Q: What does r²SCAN give for hexagonal VRh3 (P63/mmc)?
A: The lattice constant a is 5.379 Å, the lattice constant c is 4.282 Å, the density is 11.13 g/cm³, the mean distance to the nearest neighbour is 2.641 Å and the shortest distance between two atoms is 2.641 Å.

Task: estimate the r²SCAN result for tetragonal Mg9InGa2 (P4/mmm).
Answer: density of states within about 0.4 eV of the Fermi level 0.370 states/eV per atom

Q: What does r2SCAN+rVV10 give for the (001) face of cubic Ta3Ga2N (P4132) (7.0 Å thick film)?
A: The density of states within about 0.2 eV of the Fermi level is 0.504 states/eV per atom.

Task: estimate the HSE result for Br on the Cl site (Br_Cl) in a sheet of CdClI (1 in every 12 substituted).
Answer: lattice constant a 4.145 Å, lattice constant b 6.992 Å, height between the outermost atoms 3.585 Å, mean distance from the doped site to its 3 nearest neighbours 2.808 Å and change in area per atom 0.328 %

Task: estimate the GGA-PBEsol result for Sb on the Zn site (Sb_Zn) in chalcopyrite zinc silicon diphosphide (1 in every 10 substituted).
Answer: substitution energy 3.30 eV

Task: estimate the HSE result for Zn on the Al site (Zn_Al) in tetragonal In4AlP4As (I-4m2) (1 in every 5 substituted).
Answer: substitution energy 1.66 eV

Task: estimate the GGA-PBEsol result for rhombohedral CdIn4P4Se (R3m).
Answer: theoretical band gap 0.41 eV

Task: estimate the HSE result for the (010) face of orthorhombic Nb5Al (Cmmm) (20.4 Å thick film).
Answer: density of states within about 0.2 eV of the Fermi level 0.767 states/eV per atom

Task: estimate the GGA-PBEsol result for double perovskite Ca2NiWO6.
Answer: magnetic moment 0.20 μB/atom

Q: What does WC give for Ga on the vanadium site (Ga_V) in tetragonal lanthanum orthovanadate (1 in every 6 substituted)?
A: The net spin moment of the cell is 2 μB and the largest spin moment on one atom is 0.398 μB.

Task: estimate the GGA-PBEsol result for triclinic Na2Li4W3O12 (P-1).
Answer: bulk modulus 35 GPa

Task: estimate the rVV10 result for Ga on the Mg site (Ga_Mg) in tetragonal MgBi2O6 (P42/mnm) (1 in every 4 substituted) (remark: doubtful: it includes the strain energy of another functional's geometry).
Answer: substitution energy 1.11 eV